First-principles data

Compound; Symmetry; System; Theory; Remark; Result
Cl₃NaPb; Pnma, No. 62; -; r²SCAN+rVV10; -; formation energy per atom -1.7 eV atom⁻¹
Ca₃HgTl; I4/mcm, No. 140; -; DFT-r2SCAN; -; mean atomic volume 31 Å3/atom
FeMn₄Os; Cmmm, No. 65; -; DFT-r2SCAN; -; mean atomic volume 13 Å3/atom
Th(AsO4)Cl; Cmcm; -; DFT-r2SCAN; -; formation energy per atom -2.5 eV atom⁻¹
CGd₂; Fd3̄m, No. 227; -; DFT-r2SCAN; -; "shear modulus G 26 GPa; elastic modulus 68 GPa"
TiBe2P2; P63/mmc; -; DFT-r2SCAN; -; formation energy per atom -0.6 eV atom⁻¹
Li₂S₅Si₂; I4̄, No. 82; -; DFT-r2SCAN; -; total magnetic moment per atom 0.0 μB/atom
F₆RbTa; Fm3̄m, No. 225; -; DFT-r2SCAN; -; "density 3.00 g/cm3; formation energy ΔEcp relative to the most competing phases 27 meV per atom; energy of cohesion 5.24 eV atom⁻¹"
Ag3AsSe4; I-43m; -; DFT-r2SCAN; -; mean atomic volume 23 Å3/atom
Cs2CaI2Cl2; I4/mmm; -; DFT-r2SCAN; -; formation energy per atom -2.2 eV atom⁻¹
B₆Co₉LaMn₃; R3m, No. 160; -; DFT-r2SCAN; -; theoretical band-gap energy 0.0 eV
As₃Li₇Pt₂; P3m1, No. 156; -; DFT-PBE; -; mean atomic volume 14 Å3/atom
PtRuS₃Si; P2₁, No. 4; -; DFT-r2SCAN; -; mean atomic volume 16 Å3/atom
Cs₂IrNaO₄; I4/mmm, No. 139; -; DFT-r2SCAN; -; "density 5.59 g/cm3; energy of cohesion 3.94 eV atom⁻¹"
K3GdF6; P21/c; -; DFT-r2SCAN; the magnetic order is undecided; total magnetic moment per atom 0.7 μB/atom
AuNa₉; P6₃/m, No. 176; ISPIN = 1; DFT-r2SCAN; -; "density 1.97 g/cm3; energy of cohesion 1.32 eV atom⁻¹; D(EF) 0.361 per eV per atom"
B₃Ga₂O₂₀P₅; C2, No. 5; gap: HSE06, wavelength: 589, thickness: 500; r²SCAN with independent particles and HSE06's gap, at long wavelengths; -; "index of refraction n(λ → ∞) at the independent-particle level 1.56; long-wavelength birefringence in the independent-particle approximation 0.011"
CaO₃Th; Pnma, No. 62; -; DFT-r2SCAN; -; mean atomic volume 16 Å3/atom
KZn4As3; R3m; -; r²SCAN+rVV10; -; "density 5.03 g/cm3; energy of cohesion 2.45 eV atom⁻¹"
MnAsO₄·H₂O; C2/c, No. 15; -; r²SCAN+U; -; theoretical Eg^dir 2.29 eV
BrO₂Ta; Cmcm, No. 63; -; DFT-HSE06; -; theoretical Eg^dir 2.85 eV
Ba3TiTc2O9; P4/mmm; -; DFT-r2SCAN; -; theoretical band-gap energy 0.8 eV
HKO₆Os₂; C2, No. 5; -; r²SCAN+rVV10; -; theoretical band-gap energy 0.3 eV
AcClO; P4/nmm, No. 129; -; DFT-r2SCAN; -; formation energy per atom -3.5 eV atom⁻¹
Cr4C2SCl2; P63/mmc; -; r²SCAN+rVV10; -; mean atomic volume 13 Å3/atom
BiCdO₃; P2₁/c, No. 14; -; DFT-HSE06; -; theoretical Eg^dir 2.32 eV
tau-AlMn; -; -; DFT-r2SCAN; -; mean atomic volume 14 Å3/atom
AuS₂Tl; Cmcm, No. 63; -; DFT-r2SCAN; -; formation energy per atom -0.2 eV atom⁻¹
CaPb; Pm3̄m, No. 221; -; DFT-PBE; -; total magnetic moment per atom 0.0 μB/atom
GdHg7; Fm-3m; -; DFT-r2SCAN; -; theoretical band-gap energy 0.0 eV
Fe₃Li₂Ni₉P₃Si₄; P6̄, No. 174; -; DFT-r2SCAN; -; energetic preference for ferromagnetism over the lowest-lying alternative ordering 15 meV per magnetic atom
AgCl₆LuRb₂; Fm3̄m, No. 225; -; DFT-HSE06; -; formation energy per atom -2.0 eV atom⁻¹